HISS gives rhombohedral PdCu (space group R3̄m) a density of states within about 0.2 eV of the Fermi level of 0.290 states/eV per atom and a mean Fermi velocity of 9.114 10⁵ m/s.